Relaxed structures from a DFT study of InAs (F-43m); under a constant hydrostatic pressure of 8 GPa, in tension along [100]

They can include metastable forms, forms that only their symmetry keeps from distorting, and reference structures, such as a clean host or a free molecule. Many lattices were held, and may come from another functional.

The crystal (InAs), relaxed in r2SCAN with its tensile strain held at 1% and its other strains free, under a hydrostatic pressure of 8 GPa:
{"group": "I-4m2", "cell": {"a": 4.15, "c": 5.952}, "sites": [["As", "2d", 0, 0.5, 0.75], ["In", "2a", 0, 0, 0]]}

The crystal (InAs), relaxed in r2SCAN with its tensile strain held at 2.5% and its other strains free, under a hydrostatic pressure of 8 GPa:
{"group": "I-4m2", "cell": {"a": 4.125, "c": 6.04}, "sites": [["As", "2d", 0, 0.5, 0.75], ["In", "2a", 0, 0, 0]]}

The crystal (InAs), relaxed in r2SCAN with its tensile strain held at 5% and its other strains free, under a hydrostatic pressure of 8 GPa:
{"group": "I-4m2", "cell": {"a": 4.084, "c": 6.188}, "sites": [["As", "2d", 0, 0.5, 0.75], ["In", "2a", 0, 0, 0]]}

The crystal (InAs), relaxed in r2SCAN with its tensile strain held at 7.5% and its other strains free, under a hydrostatic pressure of 8 GPa:
{"group": "I-4m2", "cell": {"a": 4.046, "c": 6.335}, "sites": [["As", "2d", 0, 0.5, 0.75], ["In", "2a", 0, 0, 0]]}

The crystal (InAs), relaxed in r2SCAN with its tensile strain held at 10% and its other strains free, under a hydrostatic pressure of 8 GPa:
{"group": "I-4m2", "cell": {"a": 4.01, "c": 6.482}, "sites": [["As", "2d", 0, 0.5, 0.75], ["In", "2a", 0, 0, 0]]}

The crystal (InAs), relaxed in r2SCAN with its tensile strain held at 12.5% and its other strains free, under a hydrostatic pressure of 8 GPa:
{"group": "I-4m2", "cell": {"a": 3.976, "c": 6.63}, "sites": [["As", "2d", 0, 0.5, 0.75], ["In", "2a", 0, 0, 0]]}

The crystal (InAs), relaxed in r2SCAN with its tensile strain held at 15% and its other strains free, under a hydrostatic pressure of 8 GPa:
{"group": "I-4m2", "cell": {"a": 3.944, "c": 6.777}, "sites": [["As", "2d", 0, 0.5, 0.75], ["In", "2a", 0, 0, 0]]}

The crystal (InAs), relaxed in r2SCAN with its tensile strain held at 17.5% and its other strains free, under a hydrostatic pressure of 8 GPa:
{"group": "I-4m2", "cell": {"a": 3.915, "c": 6.924}, "sites": [["As", "2d", 0, 0.5, 0.75], ["In", "2a", 0, 0, 0]]}

The crystal (InAs), relaxed in r2SCAN with its tensile strain held at 20% and its other strains free, under a hydrostatic pressure of 8 GPa:
{"group": "I-4m2", "cell": {"a": 3.887, "c": 7.072}, "sites": [["As", "2d", 0, 0.5, 0.75], ["In", "2a", 0, 0, 0]]}

The crystal (InAs), relaxed in r2SCAN with its tensile strain held at 22.5% and its other strains free, under a hydrostatic pressure of 8 GPa:
{"group": "I-4m2", "cell": {"a": 3.858, "c": 7.219}, "sites": [["As", "2d", 0, 0.5, 0.75], ["In", "2a", 0, 0, 0]]}

The crystal (InAs), relaxed in r2SCAN with its tensile strain held at 25% and its other strains free, under a hydrostatic pressure of 8 GPa:
{"group": "I-4m2", "cell": {"a": 3.826, "c": 7.366}, "sites": [["As", "2d", 0, 0.5, 0.75], ["In", "2a", 0, 0, 0]]}

The crystal (InAs), relaxed in r2SCAN with its tensile strain held at 27.5% and its other strains free, under a hydrostatic pressure of 8 GPa:
{"group": "I-4m2", "cell": {"a": 3.791, "c": 7.514}, "sites": [["As", "2d", 0, 0.5, 0.75], ["In", "2a", 0, 0, 0]]}

The crystal (InAs), relaxed in r2SCAN with its tensile strain held at 32.5% and its other strains free, under a hydrostatic pressure of 8 GPa:
{"group": "I-4m2", "cell": {"a": 3.7, "c": 7.808}, "sites": [["As", "2d", 0, 0.5, 0.75], ["In", "2a", 0, 0, 0]]}

The crystal (InAs), relaxed in r2SCAN with its tensile strain held at 31.25% and its other strains free, under a hydrostatic pressure of 8 GPa:
{"group": "I-4m2", "cell": {"a": 3.727, "c": 7.735}, "sites": [["As", "2d", 0, 0.5, 0.75], ["In", "2a", 0, 0, 0]]}

The crystal (InAs), relaxed in r2SCAN with its tensile strain held at 30% and its other strains free, under a hydrostatic pressure of 8 GPa:
{"group": "I-4m2", "cell": {"a": 3.751, "c": 7.661}, "sites": [["As", "2d", 0, 0.5, 0.75], ["In", "2a", 0, 0, 0]]}

The crystal (InAs), relaxed in PBEsol with its tensile strain held at 1% and its other strains free, under a hydrostatic pressure of 8 GPa:
{"group": "I-4m2", "cell": {"a": 4.131, "c": 5.926}, "sites": [["As", "2d", 0, 0.5, 0.75], ["In", "2a", 0, 0, 0]]}

The crystal (InAs), relaxed in PBEsol with its tensile strain held at 2.5% and its other strains free, under a hydrostatic pressure of 8 GPa:
{"group": "I-4m2", "cell": {"a": 4.105, "c": 6.014}, "sites": [["As", "2d", 0, 0.5, 0.75], ["In", "2a", 0, 0, 0]]}

The crystal (InAs), relaxed in PBEsol with its tensile strain held at 5% and its other strains free, under a hydrostatic pressure of 8 GPa:
{"group": "I-4m2", "cell": {"a": 4.064, "c": 6.16}, "sites": [["As", "2d", 0, 0.5, 0.75], ["In", "2a", 0, 0, 0]]}

The crystal (InAs), relaxed in PBEsol with its tensile strain held at 7.5% and its other strains free, under a hydrostatic pressure of 8 GPa:
{"group": "I-4m2", "cell": {"a": 4.025, "c": 6.307}, "sites": [["As", "2d", 0, 0.5, 0.75], ["In", "2a", 0, 0, 0]]}

The crystal (InAs), relaxed in PBEsol with its tensile strain held at 10% and its other strains free, under a hydrostatic pressure of 8 GPa:
{"group": "I-4m2", "cell": {"a": 3.988, "c": 6.454}, "sites": [["As", "2d", 0, 0.5, 0.75], ["In", "2a", 0, 0, 0]]}

The crystal (InAs), relaxed in PBEsol with its tensile strain held at 12.5% and its other strains free, under a hydrostatic pressure of 8 GPa:
{"group": "I-4m2", "cell": {"a": 3.953, "c": 6.6}, "sites": [["As", "2d", 0, 0.5, 0.75], ["In", "2a", 0, 0, 0]]}

The crystal (InAs), relaxed in PBEsol with its tensile strain held at 15% and its other strains free, under a hydrostatic pressure of 8 GPa:
{"group": "I-4m2", "cell": {"a": 3.92, "c": 6.747}, "sites": [["As", "2d", 0, 0.5, 0.75], ["In", "2a", 0, 0, 0]]}

The crystal (InAs), relaxed in PBEsol with its tensile strain held at 17.5% and its other strains free, under a hydrostatic pressure of 8 GPa:
{"group": "I-4m2", "cell": {"a": 3.888, "c": 6.894}, "sites": [["As", "2d", 0, 0.5, 0.75], ["In", "2a", 0, 0, 0]]}

The crystal (InAs), relaxed in PBEsol with its tensile strain held at 20% and its other strains free, under a hydrostatic pressure of 8 GPa:
{"group": "I-4m2", "cell": {"a": 3.854, "c": 7.04}, "sites": [["As", "2d", 0, 0.5, 0.75], ["In", "2a", 0, 0, 0]]}

The crystal (InAs), relaxed in PBEsol with its tensile strain held at 22.5% and its other strains free, under a hydrostatic pressure of 8 GPa:
{"group": "I-4m2", "cell": {"a": 3.818, "c": 7.187}, "sites": [["As", "2d", 0, 0.5, 0.75], ["In", "2a", 0, 0, 0]]}

The crystal (InAs), relaxed in PBEsol with its tensile strain held at 25% and its other strains free, under a hydrostatic pressure of 8 GPa:
{"group": "I-4m2", "cell": {"a": 3.778, "c": 7.334}, "sites": [["As", "2d", 0, 0.5, 0.75], ["In", "2a", 0, 0, 0]]}

The crystal (InAs), relaxed in PBEsol with its tensile strain held at 27.5% and its other strains free, under a hydrostatic pressure of 8 GPa:
{"group": "I-4m2", "cell": {"a": 3.736, "c": 7.48}, "sites": [["As", "2d", 0, 0.5, 0.75], ["In", "2a", 0, 0, 0]]}

The crystal (InAs), relaxed in PBEsol with its tensile strain held at 30% and its other strains free, under a hydrostatic pressure of 8 GPa:
{"group": "I-4m2", "cell": {"a": 3.677, "c": 7.627}, "sites": [["As", "2d", 0, 0.5, 0.75], ["In", "2a", 0, 0, 0]]}

The crystal (InAs), relaxed in PBEsol with its tensile strain held at 28.75% and its other strains free, under a hydrostatic pressure of 8 GPa:
{"group": "I-4m2", "cell": {"a": 3.707, "c": 7.554}, "sites": [["As", "2d", 0, 0.5, 0.75], ["In", "2a", 0, 0, 0]]}

The crystal (InAs), relaxed in PBEsol with its tensile strain held at 26.5% and its other strains free, under a hydrostatic pressure of 8 GPa:
{"group": "I-4m2", "cell": {"a": 3.755, "c": 7.422}, "sites": [["As", "2d", 0, 0.5, 0.75], ["In", "2a", 0, 0, 0]]}

The crystal (InAs), relaxed in RPBE with its tensile strain held at 1% and its other strains free, under a hydrostatic pressure of 8 GPa:
{"group": "I-4m2", "cell": {"a": 4.214, "c": 6.043}, "sites": [["As", "2d", 0, 0.5, 0.75], ["In", "2a", 0, 0, 0]]}

The crystal (InAs), relaxed in RPBE with its tensile strain held at 2.5% and its other strains free, under a hydrostatic pressure of 8 GPa:
{"group": "I-4m2", "cell": {"a": 4.188, "c": 6.133}, "sites": [["As", "2d", 0, 0.5, 0.75], ["In", "2a", 0, 0, 0]]}

The crystal (InAs), relaxed in RPBE with its tensile strain held at 5% and its other strains free, under a hydrostatic pressure of 8 GPa:
{"group": "I-4m2", "cell": {"a": 4.148, "c": 6.283}, "sites": [["As", "2d", 0, 0.5, 0.75], ["In", "2a", 0, 0, 0]]}

The crystal (InAs), relaxed in RPBE with its tensile strain held at 7.5% and its other strains free, under a hydrostatic pressure of 8 GPa:
{"group": "I-4m2", "cell": {"a": 4.109, "c": 6.432}, "sites": [["As", "2d", 0, 0.5, 0.75], ["In", "2a", 0, 0, 0]]}

The crystal (InAs), relaxed in RPBE with its tensile strain held at 10% and its other strains free, under a hydrostatic pressure of 8 GPa:
{"group": "I-4m2", "cell": {"a": 4.072, "c": 6.582}, "sites": [["As", "2d", 0, 0.5, 0.75], ["In", "2a", 0, 0, 0]]}

The crystal (InAs), relaxed in RPBE with its tensile strain held at 12.5% and its other strains free, under a hydrostatic pressure of 8 GPa:
{"group": "I-4m2", "cell": {"a": 4.039, "c": 6.732}, "sites": [["As", "2d", 0, 0.5, 0.75], ["In", "2a", 0, 0, 0]]}

The crystal (InAs), relaxed in RPBE with its tensile strain held at 15% and its other strains free, under a hydrostatic pressure of 8 GPa:
{"group": "I-4m2", "cell": {"a": 4.006, "c": 6.881}, "sites": [["As", "2d", 0, 0.5, 0.75], ["In", "2a", 0, 0, 0]]}

The crystal (InAs), relaxed in RPBE with its tensile strain held at 17.5% and its other strains free, under a hydrostatic pressure of 8 GPa:
{"group": "I-4m2", "cell": {"a": 3.976, "c": 7.031}, "sites": [["As", "2d", 0, 0.5, 0.75], ["In", "2a", 0, 0, 0]]}

The crystal (InAs), relaxed in RPBE with its tensile strain held at 20% and its other strains free, under a hydrostatic pressure of 8 GPa:
{"group": "I-4m2", "cell": {"a": 3.945, "c": 7.18}, "sites": [["As", "2d", 0, 0.5, 0.75], ["In", "2a", 0, 0, 0]]}

The crystal (InAs), relaxed in RPBE with its tensile strain held at 22.5% and its other strains free, under a hydrostatic pressure of 8 GPa:
{"group": "I-4m2", "cell": {"a": 3.914, "c": 7.33}, "sites": [["As", "2d", 0, 0.5, 0.75], ["In", "2a", 0, 0, 0]]}

The crystal (InAs), relaxed in RPBE with its tensile strain held at 25% and its other strains free, under a hydrostatic pressure of 8 GPa:
{"group": "I-4m2", "cell": {"a": 3.878, "c": 7.479}, "sites": [["As", "2d", 0, 0.5, 0.75], ["In", "2a", 0, 0, 0]]}

The crystal (InAs), relaxed in RPBE with its tensile strain held at 30% and its other strains free, under a hydrostatic pressure of 8 GPa:
{"group": "I-4m2", "cell": {"a": 3.79, "c": 7.779}, "sites": [["As", "2d", 0, 0.5, 0.75], ["In", "2a", 0, 0, 0]]}

The crystal (InAs), relaxed in RPBE with its tensile strain held at 27.5% and its other strains free, under a hydrostatic pressure of 8 GPa:
{"group": "I-4m2", "cell": {"a": 3.837, "c": 7.629}, "sites": [["As", "2d", 0, 0.5, 0.75], ["In", "2a", 0, 0, 0]]}
